DFT results

[MACE-MPA-0 (machine-learned potential)] BaSr2O3 (space group P-3m1), V_Sr^0 center, 24-atom cell, from the pure elements: formation energy = 6.50 eV